Calculated properties

compound; space group; system; method; remark; result
triclinic ordered Ga0.5Al0.5As; P1; neutral vacant Al site (site 2 of 3), 24-atom cell, from the pure elements; SCAN; doubtful: it includes the strain energy of another functional's geometry; formation energy 4.14 eV
rhombohedral SrCa2Zn2Si2(11-20) surface; R-3m; 10.4 Å film; HSE12s; -; density of states within about 0.2 eV of the Fermi level 0.452 states/eV per atom
MoSi2-type Cr2Al; -; Be replacing Cr, 1 in 18; DFT-PBEsol; -; density of states within about 0.4 eV of the Fermi level 0.745 states/eV per atom
tetragonal CoPtNi2; I4/mmm; -; DFT-PBEsol; -; "elastic constant C12 194.6 GPa; elastic constant C13 194.4 GPa; elastic constant C33 335.6 GPa; elastic constant C44 143.4 GPa; largest spin moment on one atom 1.804 μB; Poisson's ratio (Hill average) 0.306"
tetragonal Ba2CuTeO6; I4/mmm; neutral vacant O site (5-fold site), 30-atom cell; HISS; -; "net spin moment of the cell 2.115 μB; largest spin moment on one atom 0.811 μB"
orthorhombic ordered Sc0.5In0.25Al0.25N; Cmmm; Mg replacing Al, 1 in 6; MACE-MPA-0 (machine-learned potential); -; substitution energy 0.44 eV
orthorhombic K2TiF5(100) surface; Immm; 8.0 Å film; DFT-PBEsol; -; surface energy 0.44 J/m²
Ta2GaC MAX phase; P63/mmc; La substituting for Ta, 1 in 16; PET-MAD-S 1.6 (machine-learned potential); -; substitution energy 2.18 eV
tetragonal LaZnRhGe2; I-4m2; neutral vacant Rh site, 25-atom cell; DFT-PBEsol; -; density of states within about 0.4 eV of the Fermi level 0.441 states/eV per atom
RbPd2F5; Imma; neutral F vacancy (site 2 of 2), 32-atom cell, from the pure elements; r²SCAN+SOC; doubtful: it includes the strain energy of another functional's geometry; formation energy 2.55 eV
tetragonal LaScGa6; P4/mmm; -; DFT (r2SCAN); -; density of states within about 0.4 eV of the Fermi level 0.414 states/eV per atom
orthorhombic Mn5Fe2Ni3; Cmmm; -; hybrid DFT (HSE06); doubtful: it includes the strain energy of another functional's geometry; formation energy 0.08 eV per atom
SnGe3O8; P2/m; neutral Ge vacancy (site 1 of 2), 48-atom cell, from the pure elements; DFT (LDA); doubtful: it includes the strain energy of another functional's geometry; formation energy 12.89 eV
rhombohedral Sc8Si3Te4Se; R-3m; Bi replacing Sc (next to 3 Si and 3 Te), 1 in 16; DFT-PBEsol; -; substitution energy 2.67 eV
tetragonal Sr2Ni4SnSb3; P-4m2; neutral vacant Sb site (4-fold site), 30-atom cell; DFT (LDA); -; density of states within about 0.4 eV of the Fermi level 0.665 states/eV per atom
Mg2Y3In; P-3m1; -; DFT-PBEsol; -; "elastic constant C33 120.2 GPa; elastic constant C44 25.94 GPa; Poisson's ratio (Hill average) 0.258; longitudinal speed of sound in a polycrystal 4.471 km/s; transverse speed of sound in a polycrystal 2.553 km/s; elastic Debye temperature 285.1 K"
orthorhombic Pb2SnS3(010) surface; Pmmn; 18.6 Å film; HISS; -; ionization energy 4.65 eV
monoclinic WSnS4; Cm; -; rVV10; without LO-TO splitting; highest zone-center phonon 371 cm⁻¹
ZrIr; Cmcm; (001) surface, 4.3 Å film; DFT-PBEsol; -; density of states within about 0.2 eV of the Fermi level 0.692 states/eV per atom
monoclinic Mg2Zn4Se5Te; Cm; -; hybrid DFT (HSE06); -; theoretical band gap 2.09 eV
monoclinic ZrTaSn2Se8; P2/m; 2D slab, 2 layers; HSE06+D3(BJ); doubtful: the cells may differ in a second way, such as a distortion that only some of them made, so their differences needn't come from the stated change; density of states within about 0.2 eV of the Fermi level 0.118 states/eV per atom
CsI4; P21/c; (001) surface, 15.3 Å film; DFT-PBEsol; -; ionization energy 5.48 eV
trigonal InGaAl4P6; P3m1; neutral vacant P site (site 6 of 6), 36-atom cell; DFT (r2SCAN); -; "mean outward shift of the defect site's first shell of neighbours -0.200 Å; largest shift of a host atom 0.751 Å"
HfNb5C4; C2/m; -; hybrid DFT (HSE06); -; density of states within about 0.2 eV of the Fermi level 0.288 states/eV per atom
Ga6AlAs7; I-4m2; P substituting for As (site 4 of 4), 1 in 14; DFT (r2SCAN); -; "lattice constant a 3.999 Å; lattice constant c 39.54 Å; mean distance from the doped site to its 4 nearest neighbours 2.391 Å; change in volume per atom -0.813 %"
monoclinic Sr2GeO4(100) surface; P2_1/m; 10.8 Å film; DFT (r2SCAN); -; "mean distance to the nearest neighbour 1.941 Å; distance between the film's outermost nuclei 9.917 Å; shortest distance between two atoms 1.735 Å"
orthorhombic ordered V7W0.5Mo0.5; Cmmm; neutral vacant vanadium site (site 5 of 6), 32-atom cell, from the pure elements; hybrid DFT (HSE06); doubtful: it includes the strain energy of another functional's geometry; formation energy 3.23 eV
monoclinic Ag3Hg2In3Te4Se4; P2; -; r²SCAN+D4; -; volume 30.9 Å³ per atom
Au5Sn; R32; Y substituting for Au (next to 10 Au and 2 Sn), 1 in 20; HSE03; -; density of states within about 0.4 eV of the Fermi level 0.278 states/eV per atom
monoclinic Ca2GeS4; P2_1; As replacing S (site 3 of 4), 1 in 16; evGW@r²SCAN; -; "theoretical widest gap near the Fermi level 2.275 eV; theoretical gap between filled and empty levels 2.275 eV"
HfTiSi4; Pmma; neutral Si-on-Ti antisite, 48-atom cell, from the pure elements; hybrid DFT (HSE06); doubtful: it includes the strain energy of another functional's geometry; formation energy 4.81 eV
face-centered cubic Rh; -; substitutional Si atom, 1 in 27; DFT (r2SCAN); -; density of states within about 0.4 eV of the Fermi level 1.266 states/eV per atom